Computed values

RuCr6 (R-3m, no. 166) by r²SCAN => site magnetic moment (max.) 2.58 Bohr magnetons, net magnetization 0.00 T, absolute DOS spin polarization at EF 0.00 %, energy advantage of parallel spin alignment over the best alternative arrangement -253 meV per magnetic atom
GaNiS2 (I212121, no. 24) by r2SCAN+rVV10 => magnetic moment 0.2 μ_B/atom